[r2SCAN+U] triclinic Co4Na10O9 in P-1, no. 2: average Bader charge of Na = 0.85 e, average Bader charge of Co = 1.03 e, average Bader charge of O = -1.40 e
[r2SCAN+U] rhombohedral ordered Sr1.75Ca0.25CoFeO6 in R3m, no. 160: average Bader charge of Sr = 1.63 e, average Bader charge of Ca = 1.65 e, average Bader charge of Co = 1.77 e, average Bader charge of Fe = 1.97 e, average Bader charge of O = -1.17 e
[DFT-r2SCAN] tetragonal Ga4Ti3 in I4/mmm, no. 139: average Bader charge of Ti = 1.13 e, average Bader charge of Ga = -0.85 e
[DFT-r2SCAN] orthorhombic W2BiErO9 in Pnma, no. 62: average Bader charge of Er = 2.32 e, average Bader charge of Bi = 2.00 e, average Bader charge of W = 3.09 e, average Bader charge of O = -1.17 e
[DFT-r2SCAN] Na2ZnSi2O6 in C2/c: average Bader charge of Na = 0.89 e, average Bader charge of Zn = 1.34 e, average Bader charge of Si = 3.32 e, average Bader charge of O = -1.63 e
[DFT-r2SCAN] cubic SnCaNaK in F-43m, no. 216: average Bader charge of K = 0.63 e, average Bader charge of Na = 0.76 e, average Bader charge of Ca = 1.28 e, average Bader charge of Sn = -2.67 e
[DFT-r2SCAN] hexagonal Zn3Co2Hf3 in P-62m, no. 189: average Bader charge of Hf = 1.42 e, average Bader charge of Co = -1.38 e, average Bader charge of Zn = -0.50 e
[DFT-r2SCAN] monoclinic Zn2Cu4Ca3 in C2/m, no. 12: average Bader charge of Ca = 1.36 e, average Bader charge of Cu = -0.80 e, average Bader charge of Zn = -0.44 e
[r2SCAN+rVV10] Cs5NbO4F2 in Amm2: average Bader charge of Cs = 0.86 e, average Bader charge of Nb = 2.60 e, average Bader charge of O = -1.28 e, average Bader charge of F = -0.88 e
[r2SCAN+U] NaUTiO5 in C2/c: average Bader charge of Na = 0.90 e, average Bader charge of U = 2.91 e, average Bader charge of Ti = 2.29 e, average Bader charge of O = -1.22 e
[DFT-r2SCAN] monoclinic Y6C2Se2S in C2/m, no. 12: average Bader charge of Y = 1.59 e, average Bader charge of C = -2.38 e, average Bader charge of Se = -1.56 e, average Bader charge of S = -1.66 e
[DFT-r2SCAN] tetragonal Ga3Zn4MgBa2 in P-4m2, no. 115: average Bader charge of Ba = 1.19 e, average Bader charge of Mg = 1.34 e, average Bader charge of Zn = -0.52 e, average Bader charge of Ga = -0.55 e
[DFT-r2SCAN] tetragonal Sn3ZnRh4Ca2 in P-4m2, no. 115: average Bader charge of Ca = 1.45 e, average Bader charge of Rh = -0.97 e, average Bader charge of Zn = 0.21 e, average Bader charge of Sn = 0.25 e
[DFT-r2SCAN] orthorhombic Cu3NiY2 in Pmm2, no. 25: average Bader charge of Y = 1.69 e, average Bader charge of Ni = -0.97 e, average Bader charge of Cu = -0.80 e
[DFT-r2SCAN] tetragonal ScLaGe in I4/mmm, no. 139: average Bader charge of La = 1.20 e, average Bader charge of Sc = 0.99 e, average Bader charge of Ge = -2.19 e
[DFT-r2SCAN] cubic SnCaF6 in Fm-3m, no. 225: average Bader charge of Ca = 1.73 e, average Bader charge of Sn = 2.88 e, average Bader charge of F = -0.77 e
[r2SCAN+rVV10] trigonal Ti3LiS6 in P-3m1, no. 164: average Bader charge of Li = 0.89 e, average Bader charge of Ti = 1.81 e, average Bader charge of S = -1.05 e
[DFT-r2SCAN] Y6P5Se in C2/m: average Bader charge of Y = 1.84 e, average Bader charge of P = -1.92 e, average Bader charge of Se = -1.46 e
[DFT-r2SCAN] orthorhombic ZnNiNb in Pmma, no. 51: average Bader charge of Nb = 0.94 e, average Bader charge of Ni = -0.66 e, average Bader charge of Zn = -0.28 e
[DFT-r2SCAN] tetragonal AlAgNi6 in P4/mmm, no. 123: average Bader charge of Ni = -0.31 e, average Bader charge of Ag = -0.16 e, average Bader charge of Al = 2.05 e
[DFT-r2SCAN] triclinic GaBa2HP4O14 in P-1, no. 2: average Bader charge of Ba = 1.71 e, average Bader charge of Ga = 2.12 e, average Bader charge of H = 0.68 e, average Bader charge of P = 3.88 e, average Bader charge of O = -1.55 e
[DFT-r2SCAN] tetragonal Ir5Cr4V in P4/mmm, no. 123: average Bader charge of V = 1.19 e, average Bader charge of Cr = 0.95 e, average Bader charge of Ir = -1.00 e
[r2SCAN+rVV10] orthorhombic BiLa3Se6 in Cmc21, no. 36: average Bader charge of La = 1.86 e, average Bader charge of Bi = 1.09 e, average Bader charge of Se = -1.11 e
[DFT-r2SCAN] Ta4W3Pt in Pmmm: average Bader charge of Ta = 0.92 e, average Bader charge of W = -0.68 e, average Bader charge of Pt = -1.65 e
[r2SCAN+U] orthorhombic AmCu3SrRaO7 in Pmm2, no. 25: average Bader charge of Ra = 1.59 e, average Bader charge of Sr = 1.62 e, average Bader charge of Cu = 1.08 e, average Bader charge of Am = 2.23 e, average Bader charge of O = -1.24 e
[DFT-r2SCAN] orthorhombic Hf in Fmm2, no. 42: average Bader charge of Hf = 0.00 e
[DFT-r2SCAN] BiAlIrO6 in P-31c: average Bader charge of Bi = 2.14 e, average Bader charge of Al = 2.59 e, average Bader charge of Ir = 2.25 e, average Bader charge of O = -1.16 e
[DFT-r2SCAN] hexagonal PtLaGe in P-6m2, no. 187: average Bader charge of La = 1.66 e, average Bader charge of Pt = -1.31 e, average Bader charge of Ge = -0.35 e
[r2SCAN+rVV10] orthorhombic AuYRaSe3 in Cmcm, no. 63: average Bader charge of Ra = 1.49 e, average Bader charge of Y = 1.97 e, average Bader charge of Au = -0.23 e, average Bader charge of Se = -1.08 e
[r2SCAN+rVV10] rhombohedral ZrTe2 in R-3m, no. 166: average Bader charge of Zr = 1.77 e, average Bader charge of Te = -0.89 e
[DFT-r2SCAN] HfTa2B4 in Immm: average Bader charge of Hf = 1.72 e, average Bader charge of Ta = 1.15 e, average Bader charge of B = -1.00 e
[DFT-r2SCAN] orthorhombic CrTiB3 in Cmcm, no. 63: average Bader charge of Ti = 1.54 e, average Bader charge of Cr = 0.88 e, average Bader charge of B = -0.81 e